Calculated properties

At the DFT (r2SCAN) level, orthorhombic Li5BiO in Cmcm, orthorhombic shows a formation energy of -1.2 eV/atom.